Calculated properties

PET-OMat-S (machine-learned potential) gives Sc2PtPd (P4/mmm) an elastic tensor component C44 of 49.52 GPa, a Voigt-Reuss-Hill Poisson ratio ν_VRH of 0.353, a polycrystalline longitudinal sound velocity of 4.422 km s⁻¹, a S-wave velocity of the polycrystalline material of 2.107 km s⁻¹ and a θD^el of 268.4 K.
PBEsol gives tetragonal AuInGeO4 (No. 82) (at the lattice parameters of AgInGeO4) a lowest zone-center optical phonon frequency (negative if imaginary) of -82.54 cm⁻¹.
r²SCAN gives cubic Na2PtF6 (sodium platinum fluoride) (No. 225) a calculated band gap of 2.95 eV.
HSE06 gives triclinic Sr2MoWO6 (strontium molybdenum tungsten oxide) (No. 2) a calculated band gap of 0.00 eV.
PET-OMat-S+D3(BJ) (machine-learned potential) gives orthorhombic Al2BAs2Sb (No. 44) a G_Hill of 47.04 GPa, an E_Hill of 117.9 GPa, a Voigt-Reuss-Hill Poisson ratio ν_VRH of 0.254, a Vickers hardness (empirical model) of 7.103 GPa, a polycrystalline longitudinal sound velocity of 5.695 km s⁻¹ and a S-wave velocity of the polycrystalline material of 3.272 km s⁻¹.
optB88-vdW gives orthorhombic LaYNi8Ge2 (lanthanum yttrium nickel germanide) (No. 71) a DOS near EF (about ±0.4 eV) of 0.654 states/eV per atom.
r²SCAN predicts that tetragonal ordered Ba0.25Ca0.75S (No. 123) (remark: doubtful) has a hole conductivity effective mass (directional harmonic mean) of 0.536 m_0.
r²SCAN predicts that monoclinic intermetallic Ag6Al (No. 12) has an average volume per atom of 16.9 Å³ per atom.